Simulation summary

HfTiN2O [No. 107]
functional: r²SCAN
theoretical minimum direct band gap: 1.763 eV

RbKAgTiOF5 [No. 44]
functional: HSE
ΔE_f: -2.81 eV atom⁻¹

Ba3Zn3AsP2H3 [No. 146]
functional: MACE-MPA-0 (machine-learned potential)
ΔE_f: -0.72 eV atom⁻¹

MgY2SiO6 [No. 87]
functional: r²SCAN
mean atomic volume: 10.2 Å³/atom

HfPt2Se5Te [No. 156]
functional: rVV10
lowest optical phonon frequency at Γ (imaginary shown as negative): 21.19 cm^-1

CaCu2GeSi [I4mm]
functional: MACE-MPA-0 (machine-learned potential)
lowest optical phonon frequency at Γ (imaginary shown as negative): 65.75 cm^-1

In2Al3As5 [No. 119]
functional: WC
remark: doubtful: it includes the strain energy of another functional's geometry
ΔE_f: -0.36 eV atom⁻¹

Re2CoSn3 [No. 65]
functional: HSE
mean atomic volume: 19.1 Å³/atom

Ta6MoW3 [No. 38]
functional: GGA-PBEsol
mean atomic volume: 16.7 Å³/atom

CuAl2AsS2 [No. 119]
functional: GGA-PBEsol
remark: doubtful
average high-frequency dielectric constant: 7.713
long-wavelength index of refraction (isotropic average): 2.777

FeIr5 [No. 65], +2.4% uniaxial strain along [100], other dimensions held
functional: v2-sregTM
mean density of states in a window of roughly ±0.4 eV centred on E_F: 1.027 states/eV per atom
maximum local spin moment: 2.895 Bohr magnetons

CsRb2At3 [No. 164], +1% biaxial strain in the (0001) plane, other dimensions held
functional: rSCAN
strain energy per atom: 0.635 meV atom⁻¹
average in-plane stress (tensile positive): 0.185 GPa